Simulation summary

Task: estimate the MACE-MPA-0 (machine-learned potential) result for Sn3N4 (Fd-3m, #227) (at 20 GPa).
Answer: atomic volume 12.2 Å^3/atom

Q: What does PBE+D3(BJ) give for Ga8Te2Se5S (P3m1, #156)?
A: The CBM effective mass is 0.11 m_0.

Task: estimate the PBE0@PBE result for HgZn3Se2Te2 (Pmm2, #25) (+1.5% uniaxial strain along [100]).
Answer: calculated band-gap energy 1.97 eV

Task: estimate the PBE result for a sheet of Sb2Se2Te (+0.75% uniaxial strain in its plane, at right angles to a shortest lattice vector).
Answer: E_vac − E_VBM 5.54 eV

Task: estimate the LDA result for TaMo3N4 (P-3m1, #164).
Answer: mean density of states in a window of roughly ±0.2 eV centred on EF 0.357 states/eV per atom

Task: estimate the PBE result for CoFePt6 (I4/mmm, #139).
Answer: magnetization M 0.00 μB per atom

Task: estimate the MACE-MPA-0 (machine-learned potential) result for LaPdGa2 (Cmmm) (-3% uniaxial strain along [001]).
Answer: atomic volume 21.4 Å^3/atom

Task: estimate the PBE+D3(BJ) result for HfPtS4 (P2/m, #10).
Answer: unit-cell parameter a 5.634 angstrom, b-axis length 3.588 angstrom, c-axis length 5.863 angstrom, D_calc 7.035 g/cc, mean NN distance 2.441 angstrom and conventional-cell β 92.27 degrees